Simulation summary

With r²SCAN, we obtain for K3 O8 Sc1 V2 (space group P3̄m1, No. 164) an electrons per atom (filled shells, O 2p) of 4.9 and a band centre from the valence band top (filled shells, O 2p) of -1.82 eV.
With r²SCAN, we obtain for Ga1 O1 Y3 (space group Cmcm, No. 63) an electrons per atom (filled shells, Y 4d) of 1.9, a band centre from the Fermi level (filled shells, Y 4d) of -1.94 eV, an electrons per atom (filled shells, Ga 4s) of 1.2, a band centre from the Fermi level (filled shells, Ga 4s) of -6.21 eV, an electrons per atom (filled shells, Ga 4p) of 2.5 and a band centre from the Fermi level (filled shells, Ga 4p) of -1.64 eV.
With r²SCAN, we obtain for Ag1 Au1 (space group I4₁/amd, No. 141) an electrons per atom (filled shells, Ag 4d) of 9.9, a band centre from the Fermi level (filled shells, Ag 4d) of -4.63 eV, an electrons per atom (filled shells, Au 5d) of 9.8 and a band centre from the Fermi level (filled shells, Au 5d) of -4.29 eV.
Calculations on C₁₆H₂₀CoO₁₀ (space group P1̄, No. 2) with r2SCAN+rVV10 yield an electrons per atom (filled shells, Co 3d) of 7.2, a band centre from the valence band top (filled shells, Co 3d) of -1.79 eV, an electrons per atom (filled shells, H 1s) of 0.6, a band centre from the valence band top (filled shells, H 1s) of -7.38 eV, an electrons per atom (filled shells, C 2p) of 2.6 and a band centre from the valence band top (filled shells, C 2p) of -5.98 eV.